formula	symmetry	case	method	remark	surface energy γ [J/m²]
Nb1 Ni2 Ti1 Zn2	P-3m1	(11-20) facet, thickness t = 8.5 Å	HSE12	doubtful: it includes the strain energy of another functional's geometry	2.27
TiV2Mn	Immm	(100) surface, 5.8 Å film	BEEF-vdW	doubtful: it includes the strain energy of another functional's geometry	2.62